First-principles data

monoclinic HfO<sub>2</sub> in #14, vacancy–sulfur defect pair (V<sub>Hf</sub>–S<sub>O</sub>); HSE06 (remark: S_O–v_Hf can rearrange into a lower defect); net spin moment (charge -2): 0 μB; net spin moment (charge -4): 0 μB